First-principles data

Q: What does HISS give for a SH-treated Ga dangling bond (N3 back-bonded) near the Si3N4/GaN interface on the polar faces (0.6 Å inside GaN from interface 1, Si3N4/GaN on the (0001) Ga face) (remark: one site in one model; the site was built around H, so may be tight; a lower structure may be missing; the passivant also bonds to other atoms; a nearby site is lower; a lower state of another sort isn't counted; the defect moves or rebonds away from this site; its depth differs with its charge; not checked against measurements)?
A: The passivation reaction energy (negative if exothermic) exchanging atoms with orthorhombic S8 and H2 molecules (Fermi level at mid-gap of GaN) is -0.25 eV and the passivation reaction energy (negative if exothermic) from H2S, releasing 1/2 H2, Fermi level at mid-gap of GaN is 0.25 eV.

Task: estimate the HSE06 on r2SCAN geometries result for an O atom (bonded to 2 In and 2 Zn; 3.01 Å from the defect) at an O vacancy with one H 2.7 Å away (charge -1; as H on metal; the missing O was bonded to 1 In and 3 Zn; the metals nearest to the vacant site are Zn at 1.6 Å, Zn at 1.8 Å, In at 2.0 Å, Zn at 2.2 Å and Zn at 3.1 Å) in amorphous In-Ga-Zn oxide (In:Ga:Zn = 5:1:6) (remark: such values missed their lab check; a learned potential made the glass; it may ionize in a larger cell; metals trap two of the electrons, and in HSE06 such forms are almost never as stable as charge +1).
Answer: ¹⁷O quadrupolar coupling constant C_Q 2.28 MHz

Task: estimate the r2SCAN+rVV10 result for a surface N atom (bonded to 3 Al, and to C of the adsorbate; 0.1 Å above the adsorbate-free surface's top heavy atom) beside intact adsorbed CF2 on pristine AlN(10-10) (1.08 nm⁻² coverage) (remark: at best metastable, as a reacted form is lower).
Answer: shortest N–Al bond 1.87 Å, longest N–Al bond 1.96 Å and surface–adsorbate N–C bond length 1.50 Å

Q: What does ωB97M-V//ωB97X-D3(BJ) give for the gas-phase dissociative electron attachment e⁻ + MnCp(CO)(NH3) → Mn(CO)(NH3) + Cp⁻ (remark: not checked against measurements; a ground state's spin is unsure; spin-contaminated)?
A: The thermochemical threshold E_th(0 K) is 1.45 eV.

Q: What does PBEsol on rescaled r2SCAN geometries give for a free-standing 0.63 nm thick (110) film of TaC (Fm-3m) (4 atomic layers) (remark: this method missed its lab check on elements' work functions)?
A: The work function is 4.26 eV.

Task: estimate the rev-vdW-DF2//r2SCAN+rVV10 result for the reaction InCl3(THF)* + THF(g) → InCl3(THF)2* at a top In atom (originally bonded to 5 O) on clean In2O3(111) surface of the bixbyite phase (cell area 1.78 nm²) (remark: not checked against measurements; a state may be metastable).
Answer: ΔE_rxn for the ligand-uptake step -0.70 eV

Task: estimate the PBEsol on r2SCAN+rVV10 geometries result for (Nd, Al) co-substituted perovskite CaTiO3 (4 Nd on Ca sites and 4 Al on Ti sites per 8 formula units) (single SQS, zero stress, space group P1, pseudocubic axes with a ≤ b ≤ c) (remark: not checked against measurements).
Answer: ⟨Z*_aa⟩ of Ti 5.94 e, average Born effective charge of Ti along the b axis 5.82 e, ⟨Z*_cc⟩ of Ti 6.00 e, ⟨Z*_aa⟩ of Al 3.37 e, average Born effective charge of Al along the b axis 3.38 e and ⟨Z*_cc⟩ of Al 3.38 e

Q: What does PBE0-D3(BJ)/SMD//B3LYP-D4 give for the Ge-Ge bond oxidation of Ge(SiH3)2(OH)-GeH3 (SiGe cluster model) by peracetic acid in aqueous solution (extra explicit H2O: 3, etchant: 1 mol/L, mechanism: one-step oxidation) (remark: this method missed its lab check)?
A: The Gibbs energy barrier ΔG‡ from separated reactants, Ge-Ge and O-O rupture with 2 Ge-O bonds formed and H transfer, 25 °C is 111.0 kJ/mol.

Task: estimate the PBEsol on HSE06 geometries result for the Zr–Li complex (Zr(Si)–Li(i)) in quartz (SiO2) (P3_221, #154) (charge 0, spin 1/2, about C2 symmetry, nucleus: Si with 4 O at 1.59 to 1.62 Å, 3.2 Å from the atom with the most spin, mean of 2 alike) (remark: the isotropic part lacks core polarization).
Answer: isotropic hyperfine constant a(²⁹Si) 0.77 MHz and anisotropic HF interaction constant b for ²⁹Si (defined by A∥ = a + 2b) -0.31 MHz

Q: What does HSE06 give for Y on Hf's site next to interstitial H in HfSiO4 (I41/amd) (charge +1, spin 1/2, about C1 symmetry, nucleus: H with 1 O at 0.99 Å and 1 Y at 2.62 Å, part of the defect, 2.61 Å from the atom with the most spin)?
A: The A_iso(¹H) is 0.06 MHz, the T(¹H) (A∥ = A_iso + 2T) is 2.81 MHz and the Voronoi spin population of the atom is 0.001 electrons.

Task: estimate the PBEsol result for a 2-atom Nb cluster on bare β-Mo2N(001) (most stable configuration found, no reaction with the surface) (remark: the same calculation in r2SCAN+rVV10 missed its lab check; rests on an intact structure that is metastable against reacting with the surface).
Answer: E_b/n relative to isolated adatoms (positive = attractive) 0.28 eV, dissociation energy for loss of one atom as an isolated adatom 0.55 eV and E/atom above the bulk metal 1.34 eV

Q: What does HISS give for Ge on Si's site next to S on Si's site in diamond cubic Si (Fd-3m) (net spin 1 μB at charge +1 and 0 μB at charge 0) (remark: such barriers missed their lab check, and real ones can be far lower)?
A: The classical barrier for electron capture at charge state +1 (configuration-coordinate diagram) is 0.19 eV and the Marcus activation energy for electron capture by the defect in charge state +1 is 0.08 eV.